DFT results

With r2SCAN ΔSCF on HSE06 geometries, we obtain for an In atom (bonded to 5 O at 2.04 to 2.43 Å; 3.5 Å from the defect's centre; 0.5 Å into the amorphous InGaZnO4 from the interface) at an O vacancy with added S (charge +6; 0.9 Å into the amorphous InGaZnO4 from the interface) in a stack of a-Al₂O₃/a-InGaZnO₄ stack (remark: atoms' shifts narrowly missed their lab check; one small model of the interface; includes a wider rearrangement of the stack; an unsure alignment; atoms move off their sites) an In 3d binding energy shift relative to the average inside the defect-free amorphous InGaZnO₄ of 1.27 eV.
Calculations on diffusion of subsurface O toward the Si-terminated NbSi₂(10-12) surface (from the preferred subsurface site in the top 2.15 Å to the preferred adsorption site, at 1.0 O atoms per nm²) with RPBE on rescaled rev-vdW-DF2 geometries (remark: not checked against measurements; the saddle leads to a state with a displaced host atom) yield an overall energy barrier without zero-point correction of 0.05 eV.
Calculations on SiH(CH₃)₃(a) → Si(CH₃)₃(a) + H(a) on the Ir(111) surface with a preadsorbed chlorine density of 7.8 atoms/nm² (slab cell with a surface area of 1.03 nm²) with r2SCAN+rVV10//rev-vdW-DF2 (remark: the same calculation in rev-vdW-DF2 missed its lab check on clean surfaces' barriers; the search may have missed a lower arrangement of the layer; any barrier to entering the layer is left out) yield a transition-state level on the energy profile, with the gas-phase reactant as zero of -0.11 eV.
Calculations on the gas-phase ligand exchange WHF5 + AlH3 → WH2F4 + AlH2F with transition-state theory with Eckart tunneling on ωB97M-V//ωB97X-D3(BJ) (remark: not checked against measurements; in ωB97M-V at 300 °C it's limited by collisions, so only an upper bound; one step's saddle wasn't found in DFT; overstated, as the saddle lies below the reactants; the pair may be trapped as a complex) yield a log10(k∞/cm³ molecule⁻¹ s⁻¹) at 100 °C of -9.4, a log10(k∞/cm³ molecule⁻¹ s⁻¹) at 200 °C of -9.3, a log10(k∞/cm³ molecule⁻¹ s⁻¹) at 300 °C of -9.3 and a log10(k∞/cm³ molecule⁻¹ s⁻¹) at 400 °C of -9.2.
With RPBE//rev-vdW-DF2, we obtain for the reaction Zr(Cp)* → Zr(cyclo[CCHCHCHCH])* + H* on Al-terminated D023-ZrAl3(110) an activation energy (Ea) relative to the adsorbed reactant state of 1.98 eV.
Calculations on a surface Hf atom (bonded to 4 O, and to 2 Cl of the adsorbate; 0.8 Å below the adsorbate-free surface's top heavy atom) beside reacted TaCl5 (split into Cl4Ta (on Hf and O) and Cl (on Hf)) on clean (001) face of HfO₂ in the monoclinic phase (adsorbed at a surface density of 0.95 × 10¹⁴ per cm²) with HSE06 ΔSCF on r2SCAN+rVV10 geometries (remark: its lab check passed, but had no case like this; the surface is metastable, as it has a lower form; its calibration, in a metal, may not carry over; other products may be lower; less sure for a transition metal in a compound) yield a Hf 4f7/2 binding energy (referenced to the vacuum level of the adsorbate-free surface, calibrated to one measured line) of 22.36 eV.
Calculations on Ge on Al's site in zinc-blende AlAs [F-43m] (net spin 0 μB at charge +1 and 1 μB at charge 0) with r2SCAN (remark: from an extrapolated curve; such barriers missed their lab check, and real ones can be far lower) yield a classical electron trapping barrier from configuration-coordinate potential energy curves, defect charge +1 before capture of 0.00 eV.
With r2SCAN, we obtain for a-InGaZnO (In:Ga:Zn = 1:4:1) with one O atom replaced by F (+1 charge state, F as fluoride coordinated to three Ga atoms at 1.86, 2.09 and 2.22 Å) (remark: a learned potential made the glass) a largest harmonic vibrational wavenumber with only the defect atoms free to move of 508 cm^-1 and a Bader partial charge on that fluorine of -0.80 e.
Calculations on the ligand transfer F* + Ga(CH3)3 → CH3* + GaF(CH3)2, which hands CH3 to a top Sn atom (originally bonded to 6 F) on SnF₄ (001) surface (1.65 nm² slab cell) with r2SCAN+rVV10 yield a length of the newly formed C-Sn bond in the product of 2.10 Å.
Calculations on the second transition state of Si-O bond rupture in the wet etching of SiO₂ by aqueous HF₂⁻ (cluster model SiF₃-OSiH₃) (6 further explicit waters, etchant at 1 mol/L, associative path; at this point: Si-F forms and H transfer) with B3LYP-D4/C-PCM yield a distance between the central Si and the leaving O of 1.682 Å, an unsigned wavenumber of the imaginary mode of 76 cm^-1, a d(Si–F) of the forming bond of 2.758 Å and an angle between the incoming and leaving groups at the reaction center of 76 degrees.
With r2SCAN on HSE06 geometries, we obtain for the Ca_Al–Zn_Al center in 2H-aluminum nitride (charge -1, spin 1/2, about Cs symmetry, nucleus: N with 2 Al at 1.85 to 1.86 Å, 1 Zn at 2.03 Å and 1 Ca at 2.19 Å, with the most spin) (remark: in a test radical the isotropic part was over 25% off the all-electron value) an a_iso(¹⁴N) of 42.7 MHz and a dipolar hyperfine coupling T of ¹⁴N (A∥ = A_iso + 2T) of 32.8 MHz.
With rev-vdW-DF2, we obtain for MoBr₄(ads) → MoBr₃(ads) + Br(ads) on Si-terminated tetragonal MoSi₂(112), CH₃-precovered at 6.5 nm⁻² (slab cell with a surface area of 1.24 nm²) (remark: this method missed its lab check on clean surfaces' barriers; the layer has a lower arrangement that the search missed; the surface itself rearranges; the layer rearranges into a higher form than its reference, and a lower one may exist; may include a further rebuilding of the surface) a transition-state level on the energy profile, with the gas-phase reactant as zero of 0.61 eV.